First-principles data

Sr2TiSnO6 (space group I4/m, #87)
functional: GGA-PBE
remark: doubtful: it includes the strain energy of another functional's geometry
energy of mixing from SrTiO3 and SrSnO3 in the I4/mcm structure: 2.844 meV/atom